First-principles data

wurtzite-type GaN with neodymium substituted on 25% of the cation sites, unstressed, disorder represented by a single Ga₃₆Nd₁₂N₄₈ quasirandom cell
functional: r2SCAN+rVV10
remark: the same calculation in HSE06 missed its lab check; 4f levels left out
calculated band-gap energy (counting any defect levels): 1.84 eV

polar orthorhombic (Pca21) ZrO2, clamped to the polar phase's (101) plane at +2% biaxial strain, in its own lowest orientation
functional: HSE06 on r2SCAN+rVV10 geometries
remark: not checked against measurements
calculated band-gap energy: 5.48 eV

monoclinic (P21/c) HfO2 with Al on 6.25% of the cation sites and Mo on 3.12% of the cation sites, stress-free, one quasi-random Hf29Al2MoO64 cell
functional: r2SCAN
remark: not checked against measurements
calculated band-gap energy (counting any defect levels): 2.10 eV

lithium-doped Hf₀.₅Zr₀.₅O₂ in the polar Pca2_1 phase, Li on 6.25% of cation sites with compensating V_O on 4.69% of O sites, unstressed, disorder represented by a single Hf₁₅Zr₁₅Li₂O₆₁ quasirandom cell
functional: HSE06 on r2SCAN+rVV10 geometries
remark: not checked against measurements; the polar phase is strongly distorted
calculated band-gap energy (counting any defect levels): 5.51 eV

tetragonal P42/nmc Hf₀.₅Zr₀.₅O₂ with Al and V substituting 9.38% and 9.38% of the cations, respectively, unstressed, disorder represented by a single Hf₁₃Zr₁₃Al₃V₃O₆₄ quasirandom cell
functional: PBEsol
remark: not checked against measurements; the tetragonal cell is distorted, and is tetragonal only on average
calculated band-gap energy (counting any defect levels): 2.12 eV

Ba/Zr co-doped SrTiO₃ perovskite (1 Ba replacing Sr and 1 Zr replacing Ti per 8 f.u.), one quasi-random cell, stress-free, space group R3
functional: DD-PBE0 on r2SCAN+rVV10 geometries
remark: not checked against measurements
calculated band-gap energy: 3.81 eV

S-substituted polar orthorhombic Hf₀.₅Zr₀.₅O₂ (Pca2_1) with S on 1.56% of the anion sites, cell relaxed to zero stress, single Hf₁₆Zr₁₆O₆₃S SQS, all units switched together via the tetragonal structure
functional: HSE06 on r2SCAN+rVV10 geometries
calculated band-gap energy (at the transition state): 4.89 eV

m-phase HfO₂ (P21/c) containing calcium at 3.12% and tungsten at 3.12% of all cations, unstressed, disorder represented by a single Hf₃₀CaWO₆₄ quasirandom cell
functional: HSE06
remark: not checked against measurements
calculated band-gap energy (counting any defect levels): 3.77 eV

rs-GaN with 6.25 cation% Zn and 2.08 cation% W, unstressed, disorder represented by a single Ga₄₄Zn₃WN₄₈ quasirandom cell
functional: HSE06 on r2SCAN+rVV10 geometries
remark: this method missed its lab check
calculated band-gap energy (counting any defect levels): 1.94 eV

lanthanum-doped HfO₂ in the polar Pca2_1 phase, La on 6.25% of cation sites with compensating V_O on 1.56% of O sites, (111)-oriented film at -1% epitaxial strain, biaxial, one Hf₃₀La₂O₆₃ special quasirandom structure, uniform switching in which polar layers become spacers and vice versa
functional: HSE06 on r2SCAN+rVV10 geometries
calculated band-gap energy (at the transition state): 5.65 eV

polar orthorhombic (Pca21) HfO2 with Gd on 6.25% of the cation sites and compensating vacancies on 1.56% of the O sites, clamped to the polar phase's (001) plane at -1% biaxial strain, in its own lowest orientation, one quasi-random Hf30Gd2O63 cell
functional: HSE06 on r2SCAN+rVV10 geometries
remark: not checked against measurements; 4f levels left out
calculated band-gap energy (counting any defect levels): 4.91 eV

centrosymmetric orthorhombic (Pbcn) Hf₀.₇₅Zr₀.₂₅O₂ with Al dopants on 6.25% of the metal sites and dopant-compensating vacancies on 1.56% of the O sites, unstressed, disorder represented by a single Hf₂₃Zr₇Al₂O₆₃ quasirandom cell
functional: HSE06 on r2SCAN+rVV10 geometries
remark: not checked against measurements
calculated band-gap energy (counting any defect levels): 5.46 eV

antipolar orthorhombic (Pbca) Hf0.5Zr0.5O2 with Sn on 6.25% of the cation sites, clamped to the polar phase's (111) plane at 0% biaxial strain, in its own lowest orientation, one quasi-random Hf15Zr15Sn2O64 cell
functional: HSE06 on r2SCAN+rVV10 geometries
remark: not checked against measurements
calculated band-gap energy (counting any defect levels): 5.43 eV

bilayer of GaSe-type Ga2SSe (Se-Ga-Ga-S from the bottom) on ZrS2 in AbC AccA stacking, site order bottom to top, uppercase = anion, coherently strained layers
functional: rev-vdW-DF2 with spin-orbit coupling
remark: not checked against measurements
calculated band-gap energy: 0.59 eV

K/Ta co-doped perovskite BaTiO₃ (1 K_Ba + 1 Ta_Ti per 8 f.u.), one special quasirandom structure, stress-free, monoclinic Cm
functional: r2SCAN+rVV10
remark: not checked against measurements
calculated band-gap energy: 2.63 eV

halite-structure MgO with 2 Y at Mg sites plus 1 Mg vacancy, 16 formula units per cell, most stable of the configurations tested, unstressed, C2 space group
functional: HSE06 on r2SCAN+rVV10 geometries
remark: not checked against measurements
calculated band-gap energy: 6.20 eV

scandium-doped HfO₂ in the polar Pca2_1 phase, Sc on 12.5% of cation sites with compensating V_O on 3.12% of O sites, (001) film, in-plane biaxial strain 0%, a single quasi-random Hf₂₈Sc₄O₆₂ configuration, best (lowest) unconstrained path found for reversing P in 32 f.u.
functional: HSE06 on r2SCAN+rVV10 geometries
calculated band-gap energy (at the transition state): 5.23 eV

rock-salt MgO supercell with 12 of its 16 Mg atoms replaced by Be, lowest-energy configuration in the search, zero-stress geometry, symmetry C2/m
functional: HSE06 on r2SCAN+rVV10 geometries
remark: not checked against measurements; the rock-salt cell is probably only metastable; the structure is a saddle, not a minimum
calculated band-gap energy: 7.62 eV

charge-compensated Eu-doped tetragonal ZrO₂ (P42/nmc) with Eu on 6.25% of cation sites and vacancies on 1.56% of O sites, unstressed, disorder represented by a single Zr₃₀Eu₂O₆₃ quasirandom cell
functional: HSE06 on r2SCAN+rVV10 geometries
remark: not checked against measurements; 4f levels left out
calculated band-gap energy (counting any defect levels): 5.65 eV

charge-compensated Sc-doped tetragonal HfO₂ (P42/nmc) with Sc on 6.25% of cation sites and vacancies on 1.56% of O sites, +3% biaxial strain relative to the polar phase's (111) plane, lowest-energy orientation for this phase, one Hf₃₀Sc₂O₆₃ SQS cell
functional: HSE06 on r2SCAN+rVV10 geometries
remark: not checked against measurements; the tetragonal cell is distorted, and is tetragonal only on average
calculated band-gap energy (counting any defect levels): 5.59 eV

polar orthorhombic (Pca21) ZrO2 with Ti on 12.5% of the cation sites, (111) film at 0% biaxial strain, one quasi-random Zr28Ti4O64 cell, uniform polarization reversal with oxygen crossing the cation planes, through Pbcm
functional: HSE06 on r2SCAN+rVV10 geometries
calculated band-gap energy (at the transition state): 4.63 eV

ML ZrS₂/ML In₂Te₃ vdW heterostructure (In₂Te₃ in the polar α-In₂Se₃ phase), 2×2 ZrS₂ on the octahedral side of a √3×√3 polar layer strained to match, 30° twist, P away from ZrS₂
functional: rev-vdW-DF2
remark: not checked against measurements
calculated band-gap energy: 0.18 eV

La/Al co-doped BaTiO₃ perovskite (4 La replacing Ba and 4 Al replacing Ti per 8 f.u.), single SQS cell, no applied stress, Cc space group
functional: HSE06 on r2SCAN+rVV10 geometries
remark: not checked against measurements
calculated band-gap energy: 3.72 eV

(Na, Y) co-doped layered hexagonal ZnO with 8.33% Na and 8.33% Y on the cation sites, layers held flat, unstressed, disorder represented by a single Zn₄₀Na₄Y₄O₄₈ quasirandom cell
functional: HSE06 on r2SCAN+rVV10 geometries
remark: this method missed its lab check
calculated band-gap energy (counting any defect levels): 2.62 eV

tetragonal P42/nmc ZrO₂ with Sc and W substituting 12.5% and 6.25% of the cations, respectively, unstressed, disorder represented by a single Zr₂₆Sc₄W₂O₆₄ quasirandom cell
functional: HSE06 on r2SCAN+rVV10 geometries
remark: not checked against measurements
calculated band-gap energy (counting any defect levels): 4.40 eV

Lu-doped layered hexagonal GaN (33.3% of cation sites, layers held flat), epitaxial constraint: wurtzite-phase (0001), biaxial strain 0%, single quasirandom configuration, Ga₃₂Lu₁₆N₄₈
functional: r2SCAN
remark: the same calculation in HSE06 missed its lab check
calculated band-gap energy (counting any defect levels): 1.89 eV

rock-salt MgO co-substituted with 2 Sc at Mg sites and 2 N at O sites in 16 formula units, lowest arrangement found, stress-free, space group Fmmm
functional: HSE06 on r2SCAN+rVV10 geometries
remark: not checked against measurements
calculated band-gap energy: 5.53 eV

La,Sc-codoped m-ZrO₂ (P21/c), 6.25% La and 6.25% Sc per cation site, compensating V_O on 3.12% of O sites, unstressed, disorder represented by a single Zr₂₈La₂Sc₂O₆₂ quasirandom cell
functional: HSE06
remark: not checked against measurements
calculated band-gap energy (counting any defect levels): 5.33 eV

monoclinic (P21/c) ZrO2 with S on 3.12% of the anion sites, stress-free, Zr32O62S2 cell
functional: HSE06 on r2SCAN+rVV10 geometries
remark: not checked against measurements
calculated band-gap energy (counting any defect levels): 3.69 eV

zinc blende AlN with Mg on 12.5% of the cation sites and compensating vacancies on 4.17% of the N sites, stress-free, one quasi-random Al42Mg6N46 cell
functional: LDA
remark: the same calculation in HSE06 missed its lab check
calculated band-gap energy (counting any defect levels): 1.12 eV

wurtzite ZnO with 4.17% Li and 4.17% B on the cation sublattice, cell relaxed to zero stress, single Zn₄₄Li₂B₂O₄₈ SQS, all units switched together via the layered hexagonal phase
functional: HSE06 on r2SCAN+rVV10 geometries
calculated band-gap energy (at the transition state): 2.72 eV

La/Ta co-substituted Pca2₁ HfO₂ (La on 6.25% of cation sites, Ta on 6.25% of cation sites), (001) film, in-plane biaxial strain -2%, a single quasi-random Hf₂₈La₂Ta₂O₆₄ configuration, best (lowest) unconstrained path found for reversing P in 32 f.u.
functional: HSE06 on r2SCAN+rVV10 geometries
calculated band-gap energy (at the transition state): 5.27 eV